Simulation summary

compound & system & theory & remark & result \\
\hline
reaction Mo(CH2CHCH2)Cp(CO)2* → Mo(CH2CHCH2)(CO)2* + (Cp)* on Mo(110) precovered with 11.4 O per nm² & slab area 1.75 × 10⁻¹⁴ cm² per cell & harmonic transition-state theory on rev-vdW-DF2 & this method missed its lab check on clean surfaces' barriers; the layer rearranges into a higher form than its reference, and a lower one may exist; the layer has a lower arrangement that the search missed; a lower path may have been missed; only an estimate, as no saddle converged; may be too fast, as any rise to the separated fragments isn't counted; DFT didn't follow the whole path & log10 of the forward rate constant in s⁻¹ (200 °C) -18.4; log10 of the forward rate constant in s⁻¹ (300 °C) -12.4; log10 of the forward rate constant in s⁻¹ (400 °C) -8.1 \\
the reaction Ru(CH2CHCH2)2* + O* → Ru(CH2CHCH2)* + CH2CHCH2O* on Ru(0001) & - & harmonic transition-state theory on optB88-vdW//rev-vdW-DF2 & the same calculation in rev-vdW-DF2 missed its lab check on barriers; the saddle is only one stage's, and another may be higher; a lower path, on which other bonds change too, may exist; the barrier may be far too high, as the path may not begin at the reactant's lowest pose; DFT didn't follow the whole path & log10 of the forward rate constant in s⁻¹ (200 °C, per site at unit coverages) -10.3; log10 of the forward rate constant in s⁻¹ (300 °C, per site at unit coverages) -6.0; log10 of the forward rate constant in s⁻¹ (400 °C, per site at unit coverages) -3.0; log10 of the backward rate constant in s⁻¹ (300 °C, per site at unit coverages) 0.6 \\